According to HISS, N_O with added F near the a-Al$_{2}$O$_{3}$/a-InGaZnO$_{4}$ interface (2.5 Å into the amorphous InGaZnO4 from interface 1) (remark: one site in one model; includes a wider rearrangement of the stack; its depth differs with its charge; not checked against measurements) has an E$_{b}$(F) at E$_{F}$ = E$_{V}$ of a-InGaZnO$_{4}$ (vs. free F atom, E$_{b}$ > 0 means bound) of 1.19 eV and an energy released on binding a free F atom, with the Fermi level at mid-gap of amorphous InGaZnO$_{4}$ of 3.03 eV.

According to HSE, N on O's site with added F near the interface of amorphous SiO2 on amorphous InGaZnO4 (model 2) (6.4 Å into the amorphous InGaZnO4 from interface 1) (remark: one site in one model; its depth differs with its charge; not checked against measurements) has a fluorine binding energy (positive when bound, relative to the free atom) for a charge-conserving reaction at q = -1 of 2.22 eV and a detachment energy of fluorine as a free atom when the Fermi level lies at the conduction band edge of amorphous InGaZnO$_{4}$ of 3.93 eV.

According to HSE, an N vacancy with added F near the interface of SiO2 on the polar faces of GaN (1.3 Å into the GaN from interface 1, the Ga face, (0001), of GaN against SiO2) (remark: one site in one model; the defect moves or rebonds away from this site; includes a wider rearrangement of the stack; its rebonding leaves an atom further out short of a bond; its depth differs with its charge; not checked against measurements) has a fluorine binding energy (positive when bound, relative to the free atom) for a charge-conserving reaction at q = +2 of 4.49 eV, an energy released on binding a free F atom when E$_{F}$ lies at the top of the GaN valence band of 2.44 eV and an E$_{b}$ vs. free F atom (E$_{F}$ = E$_{v}$ + E$_{g}$/2 in GaN, > 0 if bound) of 4.05 eV.

At the HISS level, an O vacancy with added F near the interface of Al2O3 on GaN(0001) (0.8 Å into the amorphous Al2O3 from interface 1, the Ga face, (0001), of GaN against Al2O3) (remark: one site in one model; a lower structure may be missing; not checked against measurements) shows an energy released on binding a free F atom when E$_{F}$ lies at the top of the GaN valence band of 4.08 eV and an E$_{b}$ vs. free F atom (E$_{F}$ = E$_{v}$ + E$_{g}$/2 in GaN, > 0 if bound) of 6.11 eV.

At the r²SCAN level, a Si dangling bond with two Si back bonds and one O back bond near the Si(001)/Al$_{2}$O$_{3}$ interface after F addition (0.6 Å into the Si from interface 1, the upper (001) face of Si against Al2O3) (remark: one site in one model; the site was built around H, so may be tight; a lower structure may be missing; not checked against measurements) shows a fluorine binding energy (positive when bound, relative to the free atom) for a charge-conserving reaction at q = 0 of 5.91 eV, a binding energy relative to an isolated F atom with the Fermi level at the Si valence band maximum (positive = bound) of 5.58 eV, an energy gained on binding a free fluorine atom when the Fermi level lies at silicon mid-gap of 5.91 eV and an E$_{bind}$ (isolated F atom reference, E$_{F}$ = E$_{CBM}$(Si), > 0 if bound) of 5.82 eV.

According to HISS, F-decorated O vacancy near the interface of amorphous Al$_{2}$O$_{3}$ on amorphous InGaZn$_{4}$O$_{7}$ (0.1 Å into the amorphous Al2O3 from interface 1) (remark: one site in one model; not checked against measurements) has a fluorine binding energy (positive when bound, relative to the free atom) for a charge-conserving reaction at q = +1 of 6.82 eV and a detachment energy of fluorine as a free atom when the Fermi level lies at the conduction band edge of amorphous InGaZn$_{4}$O$_{7}$ of 6.27 eV.

At the HISS level, an O vacancy with added F near the interface of SiO2 on Si0.75Ge0.25(001) strained to Si (1.8 Å into the amorphous SiO2 from interface 1) (remark: one site in one model; its depth differs with its charge; not checked against measurements) shows an energy released on binding a free F atom when E$_{F}$ lies at the top of the Si$_{0.75}$Ge$_{0.25}$ valence band of 5.28 eV and an E$_{b}$ vs. free F atom (E$_{F}$ = E$_{v}$ + E$_{g}$/2 in Si$_{0.75}$Ge$_{0.25}$, > 0 if bound) of 4.69 eV.

According to r²SCAN, an O vacancy with added F near the interface of amorphous HfO2 on amorphous SiO2 (0.3 Å into the amorphous HfO2 from interface 1) (remark: one site in one model; a lower structure may be missing; its depth differs with its charge; not checked against measurements) has an E$_{b}$(F) at E$_{F}$ = E$_{V}$ of a-HfO$_{2}$ (vs. free F atom, E$_{b}$ > 0 means bound) of 3.99 eV and an energy released on binding a free F atom, with the Fermi level at mid-gap of amorphous HfO$_{2}$ of 6.21 eV.

At the r²SCAN level, a Ga dangling bond (backed by three As) with added F near the interface of Al2O3 on In0.5Ga0.5As(110) (1.1 Å into the In0.5Ga0.5As from interface 1, the upper (110) face of In0.5Ga0.5As against Al2O3) (remark: one site in one model; the site was built around H, so may be tight; a lower structure may be missing; the passivant also bonds to other atoms; not checked against measurements) shows a fluorine binding energy (positive when bound, relative to the free atom) for a charge-conserving reaction at q = 0 of 6.05 eV, an energy released on binding a free F atom when E$_{F}$ lies at the top of the In$_{0.5}$Ga$_{0.5}$As valence band of 5.32 eV, an E$_{b}$ vs. free F atom (E$_{F}$ = E$_{v}$ + E$_{g}$/2 in In$_{0.5}$Ga$_{0.5}$As, > 0 if bound) of 5.42 eV and a F binding energy E$_{b}$ (free-atom reference, positive if bound, E$_{F}$ at the In$_{0.5}$Ga$_{0.5}$As CBM) of 5.51 eV.

At the r²SCAN level, F-decorated O vacancy near the interface of amorphous Al$_{2}$O$_{3}$ on amorphous In$_{3}$GaZn$_{2}$O$_{8}$ (0.4 Å into the amorphous Al2O3 from interface 2) (remark: one site in one model; a nearby site is lower; a lower state of another sort isn't counted; includes a wider rearrangement of the stack; a lower structure may be missing; not checked against measurements) shows an E$_{b}$(F) at E$_{F}$ = E$_{V}$ of a-In$_{3}$GaZn$_{2}$O$_{8}$ (vs. free F atom, E$_{b}$ > 0 means bound) of 4.13 eV, an energy released on binding a free F atom, with the Fermi level at mid-gap of amorphous In$_{3}$GaZn$_{2}$O$_{8}$ of 4.72 eV and a detachment energy of fluorine as a free atom when the Fermi level lies at the conduction band edge of amorphous In$_{3}$GaZn$_{2}$O$_{8}$ of 5.31 eV.

According to HSE, C_O with added F near the a-HfO$_{2}$/a-In$_{2}$O$_{3}$ interface (6.4 Å into the amorphous In2O3 from interface 1) (remark: one site in one model; includes a wider rearrangement of the stack; an unsure charge correction; not checked against measurements) has an E$_{b}$(F) at E$_{F}$ = E$_{V}$ of a-In$_{2}$O$_{3}$ (vs. free F atom, E$_{b}$ > 0 means bound) of -0.58 eV, an energy released on binding a free F atom, with the Fermi level at mid-gap of amorphous In$_{2}$O$_{3}$ of 0.44 eV and a detachment energy of fluorine as a free atom when the Fermi level lies at the conduction band edge of amorphous In$_{2}$O$_{3}$ of 1.46 eV.

At the r²SCAN level, F-decorated O vacancy near the interface of amorphous HfO$_{2}$ on amorphous InGaZnO$_{4}$ (6.3 Å into the amorphous InGaZnO4 from interface 1) (remark: one site in one model; a nearby site is lower; a lower state of another sort isn't counted; a lower structure may be missing; not checked against measurements) shows an E$_{b}$(F) at E$_{F}$ = E$_{V}$ of a-InGaZnO$_{4}$ (vs. free F atom, E$_{b}$ > 0 means bound) of 3.81 eV, an energy released on binding a free F atom, with the Fermi level at mid-gap of amorphous InGaZnO$_{4}$ of 4.57 eV and a detachment energy of fluorine as a free atom when the Fermi level lies at the conduction band edge of amorphous InGaZnO$_{4}$ of 5.32 eV.